First-principles data

Y5N3F4 in C2/m by r2SCAN+D4 (remark: the magnetic order is undecided) → maximum local moment m_max 0.22 μ_B, μ0M 0.00 T, absolute spin polarisation at the Fermi level 0.00 %, energy by which FM order is favored over the best competing order -2 meV per magnetic atom
Sr2IrIn2As3 in P-6m2, (10-13) surface by DFT-r2SCAN → surface energy σ 0.8 J m-2
YAg3Se3 in R-3 by HSEsol → magnetization M 0.0 μ_B/atom
GdYO2Se in P3m1 by DFT-r2SCAN → volume per atom 18 Å3/atom